Simulation summary

formula, space group, system, theory, remark, result
Mn2Fe2Pd3, Imm2, -, MACE-MPA-0 (machine-learned potential), -, heat of formation 0.02 eV per atom
Ga2Al2P3Sb, Amm2, "Sn substituting for Sb, 1 in 4", HSE06, -, computed E_LUMO − E_HOMO 0.000 eV
SrPtIn4(110) surface, Cmcm, 13.2 Å film, PBEsol, -, DOS near EF (about ±0.2 eV) 0.428 states/eV per atom
2Ha-tantalum(IV) selenide, -, "point defect Sb_Ta, 1 in 8", rVV10, -, substitution energy 3.07 eV
Cd2OSe(110) surface, I-42d, 3.9 Å film, LDA, doubtful: it includes the strain energy of another functional's geometry, surface energy γ 0.48 J m-2
Pt5In, -, "(010) film, about 8 Å thick ({110} on the underlying cubic axes)", PBEsol, -, a-axis length 4.831 Å; lattice parameter b 4.858 Å; ⟨dNN⟩ 2.719 Å; height difference Δz between the highest and lowest atoms 6.835 Å
NbCoCuIn(110) surface, F-43m, 4.3 Å film, PBEsol, -, computed electronic band gap 0.00 eV
HfPdAgAl, F-43m, "(110) surface, 11.4 Å film", optB86b-vdW, -, DOS near EF (about ±0.2 eV) 0.579 states/eV per atom
In3PAs2(100) surface, Imm2, 8.5 Å film, LAK, -, ionization potential 5.33 eV
InGaSe2, Imm2, "two-dimensional structure, 1 layer", r²SCAN+D3(BJ), -, ionization potential 6.04 eV
Ti6Fe2Co3Ir, I4mm, -, r2SCAN, doubtful, mass per unit volume 7.803 g/cc; ⟨dNN⟩ 2.583 Å; a-axis length 4.252 Å; cell length c 18.08 Å; average distance from Ir to its 13 nearest neighbors 2.781 Å; average distance from Co to its 13 nearest neighbors 2.764 Å
MgY2S3(110) surface, I4/mmm, 10.7 Å film, PBEsol, -, surface energy γ 0.68 J m-2
Ti3Co2Ru2Al, C2/m, -, PET-OMat-S (machine-learned potential), -, mixing energy relative to Ti3Ru4Al and Ti3Co4Al in the I4/mmm structure 3.040 meV atom⁻¹
Rh2PdSn, I4/mmm, "(100) surface, 6.1 Å film", r2SCAN, -, ⟨dNN⟩ 2.684 Å; extent of the slab's atomic coordinates along the surface normal 4.335 Å; minimum distance between any two atoms 2.628 Å
In2ZrF6(010) surface, C2/m, 7.7 Å film, HSE06, -, computed electronic band gap 4.25 eV
La5Ru2Zn, Fmmm, "neutral point defect V_Ru, 32-atom cell, from the pure elements", HSE06, doubtful: it includes the strain energy of another functional's geometry, E_f 1.06 eV
AlB2P3, Pmm2, "neutral point defect V_B (site 3 of 3), 48-atom cell", PBEsol, -, computed E_LUMO − E_HOMO 0.000 eV
BiAt, C2/m, "Te substituting for Bi (5-fold site), 1 in 12", r²SCAN+D3(BJ), -, net μ_spin per cell 1 μ_B; highest spin magnetic moment among all atomic sites 0.428 μ_B
Ti6CoNi5, C2/m, -, PBEsol, -, heat of formation -0.38 eV per atom
Mg3La3PdAu2(10-10) surface, P-62m, 13.4 Å film, HSE06, -, computed electronic band gap 0.00 eV
Ag2AsSe3(100) surface, Imm2, 9.1 Å film, LDA, -, conduction band minimum below the vacuum level 4.98 eV
Cd6SeTe5, P3m1, "neutral point defect V_Cd (site 2 of 6), 36-atom cell", MS1, "doubtful: the moment doesn't fit the electron count, so bands are partly filled on this k-mesh", net μ_spin per cell 0.993 μ_B; highest spin magnetic moment among all atomic sites 0.158 μ_B
Zr2TiSnS8, P2/m, "point defect N_S (site 2 of 4), 1 in 16", HSE06+D3(BJ), doubtful: it includes the strain energy of another functional's geometry, substitution energy 2.32 eV
Ca2MgO3, P-3m1, "As substituting for O (next to 3 Ca and 3 Mg), 1 in 12", HSE06, -, substitution energy 7.88 eV
CoAg3Ti3Al, C222, -, MACE-MPA-0 (machine-learned potential), doubtful: it relaxed to a cell whose proportions differ from the given one's by over 8%, heat of formation 0.05 eV per atom
MgSc2Ge2, P4/mbm, "neutral point defect V_Ge, 30-atom cell", r²SCAN+SOC, -, DOS near EF (about ±0.4 eV) 0.386 states/eV per atom
Co4Ni(010) surface, Immm, 3.5 Å film, PBEsol, -, surface energy γ 2.88 J m-2
MnAl6Si2, P-62m, -, SevenNet-0 (machine-learned potential), without LO-TO splitting, maximum zone-center phonon frequency (no LO-TO splitting) 315 1/cm
Hf3Zn2, P4/mmm, "(101) surface, 6.3 Å film", HISS, -, DOS near EF (about ±0.2 eV) 0.659 states/eV per atom
Mg6Pd2Zn(11-20) surface, P-3m1, 9.2 Å film, TM, -, work function 3.90 eV
Nb3ReSe8, -, "point defect Ta_Nb (site 3 of 3) in a sheet, 1 in 9", r2SCAN, doubtful: the cell isn't fully relaxed, DOS near EF (about ±0.4 eV) 0.225 states/eV per atom; spin polarization near the Fermi level -19.28 %; net μ_spin per cell 5.913 μ_B; highest spin magnetic moment among all atomic sites 0.671 μ_B
Co4NiCu, R3, "point defect Al_Co (next to 6 Co, 3 Cu and 3 Ni), 1 in 16", HSE06, doubtful: the cell isn't fully relaxed, DOS near EF (about ±0.4 eV) 0.222 states/eV per atom; spin polarization near the Fermi level 13.13 %; net μ_spin per cell 33.99 μ_B; highest spin magnetic moment among all atomic sites 2.229 μ_B